Calculated properties

Compound  Case  Method  Remark  D(0 K) [eV]
CFClBr + F⁺ dissociation channel of isolated CF$_{2}$ClBr⁺  -  ωB97M-V//ωB97X-D3(BJ)  not checked against measurements  11.38
gas-phase dissociation SiH(NMe2)3⁺ → SiH(NMe2)2 + NMe2⁺  -  ωB97M-V//ωB97X-D3(BJ)  not checked against measurements; a ground state's spin is unsure; the ion is taken intact, though it has a lower isomer  5.59
the gas-phase dissociation Sn(vinyl)2⁻ → Sn(vinyl) + C2H3⁻  -  ωB97M-V//ωB97X-D3(BJ)  not checked against measurements  3.11
gas-phase dissociation ZrH3(SH)⁻ → ZrH2(SH)⁻ (rearranged) + H  -  ωB97M-V//ωB97X-D3(BJ)  not checked against measurements  1.14
GeBr$_{3}$ + F⁺ dissociation channel of isolated GeFBr$_{3}$⁺  -  ωB97M-V//ωB97X-D3(BJ)  not checked against measurements  11.71
gas-phase dissociation CuCp(OH)⁺ → Cu(OH) + Cp⁺  -  ωB97M-V//ωB97X-D3(BJ)  not checked against measurements; the double hybrid and the other functionals disagree  2.14
gas-phase dissociation LaMeCl2⁺ → LaMeCl + Cl⁺  -  ωB97M-V//ωB97X-D3(BJ)  not checked against measurements  10.22
gas-phase dissociation PGMEA⁺ (rearranged) → CH3OCH2CH(CH3)OCO⁺ (as loosely held pieces) + CH3  parent molecule: 1-methoxy-2-propyl acetate  ωB97M-V//ωB97X-D3(BJ)  not checked against measurements  1.59
gas-phase dissociation GaH(OiPr)⁻ → Ga(OiPr) + H⁻  -  ωB97M-V//ωB97X-D3(BJ)  not checked against measurements  1.83
GeCl⁻ + NH$_{2}$ dissociation channel of gas-phase GeCl(NH$_{2}$)⁻  -  ωB97M-V//ωB97X-D3(BJ)  not checked against measurements  3.03
the gas-phase dissociation Hf(CH2SiMe3)Cl3⁺ (rearranged) → HfCl3⁺ + CH2SiMe3  -  ωB97M-V//ωB97X-D3(BJ)  not checked against measurements  2.37
gas-phase dissociation SnMe3(NHtBu)⁻ → SnMe2(NHtBu) + CH3⁻  -  ωB97M-V//ωB97X-D3(BJ)  not checked against measurements; the ion is at best metastable  2.25
gas-phase dissociation AlCl(NHMe)⁺ → AlCl⁺ + NHMe  -  ωB97M-V//ωB97X-D3(BJ)  not checked against measurements  4.19
gas-phase dissociation P(vinyl)⁺ (rearranged) → P⁺ + C2H3  -  ωB97M-V//ωB97X-D3(BJ)  not checked against measurements  5.30
Br⁻ formation from gas-phase SbClBr⁻ by neutral loss of SbCl  -  ωB97M-V//ωB97X-D3(BJ)  not checked against measurements; a ground state's spin is unsure  1.27
removal of a neutral NSi$_{2}$H$_{6}$ fragment from InCl$_{2}$(NSi$_{2}$H$_{6}$)⁺ in vacuum to leave InCl$_{2}$⁺  -  ωB97M-V//ωB97X-D3(BJ)  not checked against measurements; the ion is at best metastable  2.16
gas-phase dissociation EtCHO⁺ → CH2CH2CHO + H⁺  parent molecule: propanal  ωB97M-V//ωB97X-D3(BJ)  not checked against measurements  7.91
the gas-phase dissociation Zr(NH2)2(NMe2)2⁻ → Zr(NH2)(NMe2)2⁻ + NH2  -  ωB97M-V//ωB97X-D3(BJ)  not checked against measurements; more diffuse functions might bind the anion more; the ion is at best metastable  3.69
removal of a neutral NH$_{2}$ fragment from GeCl(NH$_{2}$)$_{2}$⁺ in vacuum to leave GeCl(NH$_{2}$)⁺  -  ωB97M-V//ωB97X-D3(BJ)  not checked against measurements  4.08
gas-phase dissociation BHMe⁺ → BMe⁺ + H  -  ωB97M-V//ωB97X-D3(BJ)  not checked against measurements  5.00
gas-phase dissociation Si(OH)(OEt)2⁻ → Si(OEt)2⁻ + OH  -  ωB97M-V//ωB97X-D3(BJ)  not checked against measurements  5.07
gas-phase dissociation SiEt(NMe2)2⁺ → SiEt(NMe2)⁺ + NMe2  -  ωB97M-V//ωB97X-D3(BJ)  not checked against measurements  4.65
gas-phase dissociation Rh(C5Me5)(CO)2⁻ → Rh(C5Me5)(CO)⁻ + CO  -  ωB97M-V//ωB97X-D3(BJ)  not checked against measurements  1.20
the gas-phase dissociation TiFCl3⁻ → TiFCl2⁻ + Cl  -  ωB97M-V//ωB97X-D3(BJ)  not checked against measurements; unsure, as CCSD(T) disagrees  4.74